At the r²SCAN+rVV10 level, the etch step F2(g) → F (on a further I) + F (on a further I), with none of the surface's bonds parted, and I-I formed (the first reaction of F2 near the Si-Si dimer bond of (*Si)2(*SiI)SiI) on dimerized Si(100)-(2×1) with one terminal Si-I bond per dimer atom (1.18 nm² slab model) (remark: includes the strain of a crowded layer; its k-points omit Γ, so the gap may be too wide) shows a slab HOMO energy vs. vacuum before the reaction step of -5.53 eV and a slab conduction band minimum (CBM) including surface states, relative to vacuum, before reaction of -4.13 eV. At the HISS level, Au on Ti's site in rutile TiO2 (space group P42/mnm) (net spin 1 μB at charge -2 and 0 μB at charge -3, in a metastable form at charge -2) (remark: depends on the cell's size; a lower state was found; such values missed their lab check) shows a vertical emission energy for radiative electron capture at charge state -2 of 0.08 eV and a vertical excitation energy from the defect level to the CBM, initial charge state -3 of 1.74 eV. At the PBEsol on rescaled r²SCAN geometries level, a substrate-free layer, 1.08 nm thick, parallel to the (100) plane of PtAl2 (platinum dialuminide) (space group #225) (7-layer slab, Al-terminated on both sides) shows an electronic density of states at the Fermi energy, N(EF) of 0.510 states/(eV atom). According to binary-encounter-Bethe (BEB) theory on Hartree-Fock orbitals with an ωB97M-V threshold, gaseous BMe2(acac) (name: (acetylacetonato)dimethylborane) (remark: this method missed its lab check) has a total electron-impact ionization cross section at the peak of 21.0 Å².